Calculations on RuRh$_3$Au$_4$ [#21] with WC yield a heat of formation of 0.27 eV/atom.
Calculations on Hf$_3$Bi [#223] with WC yield a cell volume per atom of 22.0 Å^3/atom.
Calculations on La$_2$SeF$_2$Cl$_2$ [#166] (uniaxially strained by +2.4% along [1$\bar{1}$00], zero transverse strain) with rVV10 yield a strain energy E$_s$ of 4.878 meV atom⁻¹ and a σ (uniaxial, tension positive) of 2.751 GPa.
With hybrid DFT (HSE06), we obtain for BaCaGeBi [#47] a K$_0$ of 35 GPa.
With PET-OMAD-S (machine-learned potential), we obtain for GaAl4N5 [I4/m] (+1.5% uniaxial strain along [001]) a strain energy E$_s$ of 1.860 meV atom⁻¹ and a σ (uniaxial, tension positive) of 4.482 GPa.
Calculations on MgZn$_2$SSe$_2$ [#36] with HISS yield a calculated band gap E$_g$ of 3.62 eV.
Calculations on AuSi [Pnma] (on the lattice of AuAl) with DFT (r2SCAN) (remark: without LO-TO splitting) yield a highest optical phonon frequency at Γ of 301 1/cm.
With PET-OMat-S (machine-learned potential), we obtain for GaInAsBi [#156] (remark: without LO-TO splitting) a highest optical phonon frequency at Γ of 230 1/cm.
Calculations on InGa$_3$PSb$_3$ [#38] with PET-MAD-S 1.6 (machine-learned potential) yield a cell volume per atom of 28.2 Å^3/atom.
With hybrid DFT (HSE06), we obtain for V4GaGe [P4/mmm] (+2% biaxial strain in the (001) plane) a wavenumber of the lowest-lying optical phonon at the Brillouin zone centre (negative if imaginary) of 129.3 1/cm.
Calculations on Be2SeTe [I-42d] with DFT (r2SCAN) yield a K$_0$ of 69 GPa.
With DFT (PBEsol), we obtain for ZrRhP [#216] a calculated smallest direct gap of 1.865 eV.